DFT results

Cd₃HgS₄ in P3m1, No. 156 (uniaxial strain ε = +1% along [112̄0]) was studied in DFT (r2SCAN), where its electron effective mass equals 0.11 mₑ.
La₂YLuO₆ in Pm, No. 6 (uniaxial strain ε = -1.5% along [100]) was studied in DFT (PBE), where its electron effective mass equals 1.38 mₑ.
Within DFT (PBEsol), NaCsClI in P4/mmm is found to have an electron effective mass of 0.43 mₑ.
Within PBE+D3(BJ), BaPbSn₂O₆ in Amm2, No. 38 (biaxially strained by -1% in the (001) plane) is found to have an electron effective mass of 0.24 mₑ.
MgZnO₂ in Cm, No. 8 (at a pressure of 12 GPa) was studied in PBE+D3(BJ), where its electron effective mass equals 0.29 mₑ.
Within DFT (r2SCAN), CsLi3S2 in P-3m1 (+2% biaxial strain in the (0001) plane, other dimensions held) is found to have an electron effective mass of 0.45 mₑ.
MgCd₂SSe₂ in Imm2, No. 44 was studied in DFT (LDA), where its electron effective mass equals 0.11 mₑ.
Mo₂SSe₃ in Imm2, No. 44 (biaxially strained by +1% in the (010) plane) was studied in GFN1-xTB (tight binding) (remark: doubtful: it relaxed to a cell whose proportions differ from the given one's by over 8%), where its electron effective mass equals 0.87 mₑ.
Within DFT (PBEsol), a 2D form of PbMnCl₂I₂ (under an in-plane biaxial strain of +1.2%) (remark: doubtful) is found to have an electron effective mass of 2.18 mₑ.
Within DFT (PBEsol), CaMgGe in F4̄3m, No. 216 is found to have an electron effective mass of 0.33 mₑ.
Within GLLB-SC, In₃GaP₄ in Amm2, No. 38 (biaxially strained by -1.5% in the (001) plane) is found to have an electron effective mass of 0.11 mₑ.
Within RPBE, Pb₂ZrSnO₆ in P4mm, No. 99 is found to have an electron effective mass of 0.39 mₑ.
BiSbSe₃ in R3m, No. 160 was studied in r2SCAN+D4, where its electron effective mass equals 0.15 mₑ.
In₂GaAlS₅O in Cm, No. 8 (uniaxial strain ε = -1.2% along [010]) was studied in mBJ, where its electron effective mass equals 0.25 mₑ.
Within DFT (PBEsol), cubic Cs₂AgInCl₆ is found to have an electron effective mass of 0.26 mₑ.
AgNa3O2 in R-3m was studied in AM05, where its electron effective mass equals 0.71 mₑ.
GeSiO₄ in C2, No. 5 (uniaxial strain ε = -1.5% along [001]) was studied in rSCAN, where its electron effective mass equals 0.60 mₑ.
Within DFT (PBE), HfZr₂SiO₈ in I4̄, No. 82 (remark: doubtful) is found to have an electron effective mass of 2.73 mₑ.
Within rev-vdW-DF2, YSc2Ga2N5 in Immm (remark: doubtful) is found to have an electron effective mass of 0.50 mₑ.
Within r2SCAN+rVV10, Rb₂LiLuCl₆ in R3̄m, No. 166 is found to have an electron effective mass of 0.89 mₑ.
In₄AlPAs₄ in Cm, No. 8 (biaxially strained by -1% in the (010) plane) was studied in DFT (PBEsol) (remark: doubtful: the gap is so narrow that the bands may be inverted), where its electron effective mass equals 0.02 mₑ.
Within PBEsol+D3(BJ)+SOC, Cu₂InGaS₄ in I4̄, No. 82 (remark: doubtful: the gap is so narrow that the bands may be inverted) is found to have an electron effective mass of 0.06 mₑ.
Within DFT (LDA), W₃MoS₂Se₆ in P3m1, No. 156 (biaxially strained by +0.8% in the (0001) plane) is found to have an electron effective mass of 0.71 mₑ.
InGaS₂ in P6₃mc, No. 186 (biaxially strained by +3% in the (0001) plane) was studied in r2SCAN+D3(BJ), where its electron effective mass equals 0.17 mₑ.